Within DFT (LDA), the (100) SrSi surface (Cmcm) (9.4 Å film) is found to have a mean nearest-neighbour (NN) spacing of 2.783 Å, a slab thickness between the outermost nuclei of 7.297 Å and a minimum interatomic distance of 2.375 Å. Within DFT-PBEsol, the (010) CuIn2 surface (C2/m) (8.6 Å film) is found to have a mean nearest-neighbour (NN) spacing of 2.601 Å, a slab thickness between the outermost nuclei of 6.765 Å and a minimum interatomic distance of 2.527 Å.